Calculated properties

r2SCAN predicts that Mg,Ta-codoped polar orthorhombic HfO2 (Pca2₁) with 6.25% Mg and 12.5% Ta on the cation sites (zero pressure, single Hf26Ta4Mg2O64 SQS realization, uniform (no nucleation or domain walls) switching through the tetragonal phase) (remark: the same calculation in r2SCAN+rVV10 missed its lab check; the tetragonal structure is distorted; real films switch at far lower fields) has an intrinsic coercive field from the path's steepest slope (forward) of 13.2 MV/cm and an intrinsic coercive field from the path's steepest slope (backward) of 14.8 MV/cm.
r2SCAN gives Mg,W-codoped polar orthorhombic Hf0.5Zr0.5O2 (Pca2₁) with 3.12% Mg and 3.12% W on the cation sites (zero pressure, single Hf15Zr15MgWO64 SQS realization, uniform (no nucleation or domain walls) switching through the tetragonal phase) (remark: the same calculation in r2SCAN+rVV10 missed its lab check; the tetragonal structure is no minimum here, so the path may pass by others; real films switch at far lower fields) an intrinsic coercive field from the path's steepest slope (forward) of 11.4 MV/cm and an intrinsic coercive field from the path's steepest slope (backward) of 11.1 MV/cm.
PBEsol predicts that Sr,W-codoped polar orthorhombic ZrO2 (Pca2₁) with 6.25% Sr and 6.25% W on the cation sites (σ = 0, one Zr28Sr2W2O64 SQS supercell, coherent polarization reversal with polar/spacer layer exchange) (remark: the same calculation in r2SCAN+rVV10 missed its lab check; real films switch at far lower fields) has an intrinsic coercive field from the path's steepest slope (forward) of 5.2 MV/cm and an intrinsic coercive field from the path's steepest slope (backward) of 8.0 MV/cm.
r2SCAN+rVV10 gives wurtzite ZnO with Na on 4.17% of the cation sites and Al on 4.17% of the cation sites (stress-free, one quasi-random Zn44Na2Al2O48 cell, uniform polarization reversal through the layered hexagonal structure) (remark: this method missed its lab check; real films switch at far lower fields) an intrinsic coercive field from the path's steepest slope (forward) of 17.8 MV/cm and an intrinsic coercive field from the path's steepest slope (backward) of 17.8 MV/cm.
r2SCAN+rVV10 predicts that polar orthorhombic (Pca21) Hf0.5Zr0.5O2 with Y on 12.5% of the cation sites and F on 6.25% of the anion sites (zero pressure, single Hf14Zr14Y4O60F4 SQS realization, uniform (no nucleation or domain walls) switching through the tetragonal phase) (remark: this method missed its lab check; the tetragonal structure is distorted; real films switch at far lower fields) has an intrinsic coercive field from the path's steepest slope (forward) of 11.3 MV/cm and an intrinsic coercive field from the path's steepest slope (backward) of 11.4 MV/cm.
LDA predicts that polar o-phase ZrO2 (Pca21, No. 29) with Se at an anion-site fraction of 3.12% (mechanically free, Zr32O62Se2 cell, homogeneous polarization reversal along the pathway through the tetragonal polymorph) (remark: the same calculation in r2SCAN+rVV10 missed its lab check; the tetragonal structure is no minimum here, so the path may pass by others; real films switch at far lower fields) has an intrinsic coercive field from the path's steepest slope (forward) of 13.9 MV/cm and an intrinsic coercive field from the path's steepest slope (backward) of 14.1 MV/cm.
LDA predicts that Y,V-codoped polar orthorhombic HfO2 (Pca2₁) with 9.38% Y and 9.38% V on the cation sites (σ = 0, Hf26Y3V3O64 SQS (one configuration), homogeneous P reversal through Pbcm, O anions traversing the metal planes) (remark: the same calculation in r2SCAN+rVV10 missed its lab check; real films switch at far lower fields) has an intrinsic coercive field from the path's steepest slope (forward) of 13.4 MV/cm and an intrinsic coercive field from the path's steepest slope (backward) of 11.2 MV/cm.
r2SCAN predicts that polar orthorhombic (Pca21) HfO2 with Gd on 12.5% of the cation sites and compensating vacancies on 3.12% of the O sites ((111) film with εxx = εyy = 0% in the film plane, one Hf28Gd4O62 SQS supercell, all polar units switched together via the tetragonal phase) (remark: the same calculation in r2SCAN+rVV10 missed its lab check; the tetragonal structure is distorted; real films switch at far lower fields) has an intrinsic coercive field from the path's steepest slope (forward) of 15.7 MV/cm and an intrinsic coercive field from the path's steepest slope (backward) of 7.7 MV/cm.